Task: estimate the HSE result for cesium rhodium selenide (CsRhSe2) (space group P-3m1, #164) (remark: doubtful).
Answer: direction-averaged hole mass mh (harmonic mean) 1.404 m₀

Q: What does PET-OMAD-S (machine-learned potential) give for intermetallic Sr2MgAlIn2 (space group Cm, #8) (uniaxial [010] strain of +2.25%) (remark: without LO-TO splitting)?
A: The highest-frequency Γ mode without LO–TO splitting is 229 1/cm.

Task: estimate the DFT-LDA result for 1T-VSe2 (space group P-3m1) (-2% uniaxial strain along [0001]).
Answer: magnetization M 0.00 μ_B/atom

Task: estimate the vdW-DF2 result for HgCdSe2 (space group R3m).
Answer: ΔEf -0.31 eV per atom

Q: What does PET-OMat-S (machine-learned potential) give for ordered ZnTe0.25S0.75 (space group P63mc, #186)?
A: The Tr(κL)/3 at room temperature is 11.21 W/m·K, the κL (⊥ c, 300 K) is 10.33 W/m·K, the κph ∥ c at room temperature is 12.97 W/m·K and the isotropic average of the lattice thermal conductivity tensor at room temperature in the absence of isotopic disorder is 11.82 W/m·K.

Q: What does MEAM (force field) give for fct FePt (3 GPa)?
A: The lowest q = 0 optical phonon frequency ν_opt (minus sign if imaginary) is 178.5 1/cm.

Q: What does r²SCAN give for YAlPAs (space group P3m1) (remark: without LO-TO splitting)?
A: The highest-frequency Γ mode without LO–TO splitting is 430 1/cm.

Q: What does revTPSS give for Li2PbF6 (space group P-31m)?
A: The ΔEf is -2.42 eV per atom.

Q: What does HSEsol give for intermetallic PdRh2Pt (space group I-4m2, #119)?
A: The density of states within about 0.2 eV of the Fermi energy is 1.109 states/eV per atom and the ⟨vF⟩ is 3.998 10⁵ m/s.

Task: estimate the SevenNet-0 (machine-learned potential) result for W2CGe (space group R3m).
Answer: lowest q = 0 optical phonon frequency ν_opt (minus sign if imaginary) 76.95 1/cm

Q: What does HSE06+D3 give for indium gallium sulfide (InGaS3) (space group Cmc21, #36) (-1.5% equibiaxial strain in (010)) (remark: doubtful: the cell isn't fully relaxed; without LO-TO splitting)?
A: The highest-frequency Γ mode without LO–TO splitting is 407 1/cm.

Task: estimate the MACE-MPA-0 (machine-learned potential) result for hafnium ruthenium titanium silicide (HfRuTiSi2) (space group I-4m2, #119).
Answer: lowest q = 0 optical phonon frequency ν_opt (minus sign if imaginary) 64.46 1/cm